Computed values

Ca2BiVO6 [Cmc21] by DFT-r2SCAN => mass density 4.93 g cm⁻³, ΔE vs. competing phases -41 meV/atom, E_coh 5.50 eV atom⁻¹